Computed values

formula & symmetry & case & theory & minimum Ru–N interatomic distance in charge state 0 [Å] & Ru dopant offset from the lattice site at q = 0 [Å] & minimum Ru–N interatomic distance in charge state -1 [Å] & Ru dopant offset from the lattice site at q = -1 [Å] & minimum Ru–N interatomic distance in charge state -2 [Å] & Ru dopant offset from the lattice site at q = -2 [Å] \\
\hline
Al$_7$BN$_8$ & No. 8 & Ru dopant on an Al site (Ru$_{Al}$), an ordered alloy, on the 4b site with 4 N neighbours at a mean 1.90 Å & DD-RSH-CAM & 1.97 & 0.23 & 2.10 & 0.28 & 2.15 & 0.29 \\